Computed values

| Crystal | Space group | Case | Theory | Cauchy shear stress at 1.4% shear strain [GPa] | Cauchy shear stress at 3.5% shear strain [GPa] | Cauchy shear stress at 7% shear strain [GPa] | Cauchy shear stress at 10.5% shear strain [GPa] | Cauchy shear stress at 14% shear strain [GPa] | Cauchy shear stress at 17.5% shear strain [GPa] |
|---|---|---|---|---|---|---|---|---|---|
| silica (SiO$_{2}$) | P4$_{1}$2$_{1}$2, tetragonal | α-cristobalite structure, shear system (010)[100], remaining stresses zero | r²SCAN | 0.39 | 0.97 | 1.93 | 2.86 | 3.77 | 4.66 |